Simulation summary

reaction Ru(acac)2(CO)2* + O* → Ru(acac)2(CO)* + CO2* on Ru(0001) precovered with 7.5 O per nm², 1.59 nm² cell, acac: acetylacetonate by harmonic transition-state theory on r²SCAN+rVV10//rev-vdW-DF2 (remark: the same calculation in rev-vdW-DF2 missed its lab check on clean surfaces' barriers; only an estimate, as no saddle converged; may be too fast, as any rise to the separated fragments isn't counted) => log10 of the forward rate constant in s⁻¹ (200 °C, per site at unit coverages) -7.8, log10 of the forward rate constant in s⁻¹ (300 °C, per site at unit coverages) -4.2, log10 of the forward rate constant in s⁻¹ (400 °C, per site at unit coverages) -1.6
reaction H2O2* → 2 OH* on Mo(110) precovered with 2.3 (EtCp) per nm², periodic surface cell of 1.75 square nanometres by harmonic transition-state theory on r²SCAN+rVV10//rev-vdW-DF2 (remark: the same calculation in rev-vdW-DF2 missed its lab check on clean surfaces' barriers; an adsorbed state may be short-lived; no saddle, as the path falls straight to the products) => log10 of the forward rate constant in s⁻¹ (200 °C) 12.5, log10 of the forward rate constant in s⁻¹ (300 °C) 12.4, log10 of the forward rate constant in s⁻¹ (400 °C) 12.3
Cl atom transfer from adsorbed Al(CH3)3Cl to the Al-terminated Ni2Al3(10-11) surface, leaving Al(CH3)3* by harmonic transition-state theory on r²SCAN+rVV10//rev-vdW-DF2 (remark: the same calculation in rev-vdW-DF2 missed its lab check on barriers; the saddle has no imaginary mode on a rigid slab; an earlier saddle may be higher) => log10 of the forward rate constant in s⁻¹ (200 °C) 10.3, log10 of the forward rate constant in s⁻¹ (300 °C) 10.5, log10 of the forward rate constant in s⁻¹ (400 °C) 10.6, log10 of the backward rate constant in s⁻¹ (300 °C, per site at unit coverages) 7.5
reaction Zr(C2H5)F3* → Zr(C2H4)F3* + H* on Al-terminated D023-ZrAl3(110) by harmonic transition-state theory on r²SCAN+rVV10//rev-vdW-DF2 (remark: the same calculation in rev-vdW-DF2 missed its lab check on barriers; the barrier may be too low, as DFT didn't follow the whole path) => log10 of the forward rate constant in s⁻¹ (200 °C) 7.8, log10 of the forward rate constant in s⁻¹ (300 °C) 8.7, log10 of the forward rate constant in s⁻¹ (400 °C) 9.4, log10 of the backward rate constant in s⁻¹ (300 °C, per site at unit coverages) 8.8